Computed values

Task: estimate the mBJ result for zirconia [P4_2/nmc].
Answer: mean electron mass 1.02 m_e

Task: estimate the optB88-vdW result for a two-dimensional structure of TiMoSe3Te (on the lattice of WMoSe3Te) (remark: doubtful).
Answer: work function 5.74 eV

Task: estimate the PET-MAD-S 1.6 (machine-learned potential) result for BaGeMoO6 [P312].
Answer: lowest optical phonon at the zone centre (negative if imaginary) 34.89 cm⁻¹

Q: What does PBE give for AgSn3 [P-6m2] (remark: without LO-TO splitting)?
A: The top optical phonon is 117 cm-1.